DFT results

formula & space group & functional & result \\
\hline
Na$_3$PuTi$_2$Te$_6$ & #12 & r²SCAN+rVV10 & shortest Ti–Te distance 2.85 angstrom; shortest Na–Te distance 3.07 angstrom; shortest Pu–Te distance 3.09 angstrom \\
AcTeCl & #62 & r²SCAN+rVV10 & shortest Ac–Cl distance 3.09 angstrom; shortest Ac–Te distance 3.40 angstrom \\
SrCuV$_2$O$_7$ & #62 & r²SCAN+U & shortest V–O distance 1.61 angstrom; shortest Cu–O distance 1.94 angstrom; shortest Sr–O distance 2.53 angstrom \\
Sr$_2$Pd$_4$Zn$_3$In & #115 & r2SCAN & shortest Pd–Zn distance 2.54 angstrom; shortest Pd–In distance 2.67 angstrom; shortest Sr–Zn distance 3.32 angstrom \\
Cs3Zr2Cl9 & P63/mmc & r²SCAN+rVV10 & shortest Zr–Cl distance 2.48 angstrom; shortest Cs–Cl distance 3.56 angstrom \\
BaLaGe & #63 & r2SCAN & shortest La–Ge distance 3.17 angstrom; shortest Ba–Ge distance 3.40 angstrom \\
Ba10MnRu4O20 & I4/mmm & r²SCAN+U & shortest Mn–O distance 1.98 angstrom; shortest Ru–O distance 1.98 angstrom; shortest Ba–O distance 2.62 angstrom \\
LiCe$_2$NiS$_5$ & #36 & r2SCAN & shortest Ni–S distance 2.20 angstrom; shortest Li–S distance 2.46 angstrom; shortest Ce–S distance 2.82 angstrom \\
Rb3Sc3ZrSe8 & R-3m & r²SCAN+rVV10 & shortest Sc–Se distance 2.71 angstrom; shortest Zr–Se distance 2.72 angstrom; shortest Rb–Se distance 3.37 angstrom \\
Ti$_5$VPt$_2$ & #115 & r2SCAN & closest Ti–Ti contact distance 2.48 angstrom; shortest Ti–V distance 2.50 angstrom; shortest Ti–Pt distance 2.78 angstrom \\
C$_8$H$_6$N$_2$O & #14 & r²SCAN+rVV10 & shortest H–N distance 1.03 angstrom; shortest C–H distance 1.08 angstrom; shortest C–O distance 1.24 angstrom; shortest C–N distance 1.30 angstrom; closest C–C contact distance 1.38 angstrom \\
RaGdAuSe$_3$ & #63 & r²SCAN+rVV10 & shortest Au–Se distance 2.59 angstrom; shortest Gd–Se distance 2.89 angstrom; shortest Ra–Se distance 3.31 angstrom \\
Na4Pd3PaO8 & C2/m & r2SCAN & shortest Pd–O distance 1.98 angstrom; shortest Pa–O distance 2.13 angstrom; shortest Na–O distance 2.33 angstrom \\
HfNi5As & P4/mmm & r2SCAN & shortest Ni–As distance 2.34 angstrom; shortest Hf–Ni distance 2.62 angstrom; closest Ni–Ni contact distance 2.62 angstrom \\
Sc$_2$Co$_2$Ga & #71 & r2SCAN & closest Co–Co contact distance 2.24 angstrom; shortest Co–Ga distance 2.48 angstrom; shortest Sc–Co distance 2.65 angstrom \\
SrV$_2$(PO$_4$)$_2$·2H$_2$O & #12 & r²SCAN+U & shortest H–O distance 0.97 angstrom; shortest P–O distance 1.52 angstrom; shortest V–O distance 2.12 angstrom; shortest Sr–O distance 2.61 angstrom \\
LaCu2In & Fm-3m & r2SCAN & shortest Cu–In distance 2.97 angstrom; shortest La–Cu distance 2.97 angstrom \\
GdNa$_3$Br$_3$Cl$_3$ & R3, #146 & r²SCAN+rVV10 & shortest Gd–Cl distance 2.67 angstrom; shortest Na–Cl distance 2.80 angstrom; shortest Gd–Br distance 2.84 angstrom \\
Li6MnBr8 & Fm-3m & r²SCAN+U & shortest Mn–Br distance 2.69 angstrom; shortest Li–Br distance 2.75 angstrom \\
Sc$_2$HfRh$_5$B$_2$ & #127 & r2SCAN & shortest Rh–B distance 2.21 angstrom; shortest Hf–Rh distance 2.71 angstrom; shortest Sc–B distance 2.73 angstrom \\
NpAm$_2$O$_6$ & #164 & r²SCAN+U & shortest Np–O distance 2.32 angstrom; shortest Am–O distance 2.33 angstrom \\
YSn$_2$Ge & #123 & r2SCAN & closest Sn–Sn contact distance 3.14 angstrom; shortest Y–Ge distance 3.14 angstrom \\
Ta$_2$WSi$_6$ & #21 & r2SCAN & closest Si–Si contact distance 2.53 angstrom; shortest W–Si distance 2.57 angstrom; shortest Ta–Si distance 2.59 angstrom \\
Sr$_2$Cu$_3$In & #69 & r2SCAN & closest Cu–Cu contact distance 2.42 angstrom; shortest Cu–In distance 2.61 angstrom; shortest Sr–Cu distance 3.24 angstrom; shortest Sr–In distance 3.40 angstrom \\